Simulation summary

tetragonal Ta₂V₃CN₄ in I4/mmm, (110) face, thickness t = 6.3 Å / PET-MAD-S 1.6 (machine-learned potential) / surface energy per unit area: 1.11 J/m²
tetragonal aluminum monophosphide in I-4m2, Pb-on-Al substitution (Pb_Al), 25% Pb doping, -0.8% biaxial strain in the (001) plane / DFT-PBE / lattice constant a: 3.866 angstrom / unit cell dimension c: 5.947 angstrom / mean distance between the dopant and its 4 nearest neighbours: 2.707 angstrom / relative change in volume per atom: 7.257 %
monoclinic aluminum orthotantalate in P2/c, Mo-on-Ta substitution (Mo_Ta), 1 out of 4 / DFT-PBEsol (remark: doubtful) / max. atomic spin moment m_s: 0.764 μB
trigonal HfZr₃CN₃ in P3m1, O-on-N substitution (O_N) (next to 1 C, 3 Hf, 1 N and 3 Zr), doped with 16.7% oxygen / LAK / electronic DOS in a window of about ±0.4 eV centered on the Fermi energy: 0.228 states/eV per atom
trigonal AgSb₂AlSe₅ in P3m1, sheet, 1-layer slab / rev-vdW-DF2 / electronic DOS in a window of about ±0.2 eV centered on the Fermi energy: 0.231 states/eV per atom
monoclinic TiTa₂VO₈ in P2/m / DFT-PBEsol / enthalpy of formation: -2.82 eV atom⁻¹
monoclinic SnPtS₃Se in Pm, sheet, 1-layer slab / DFT (LDA) (remark: doubtful: it includes the strain energy of another functional's geometry) / enthalpy of formation: -0.44 eV atom⁻¹
Mg2Zn2SiGeO8 in Cm / DFT-PBE / enthalpy of formation: -2.10 eV atom⁻¹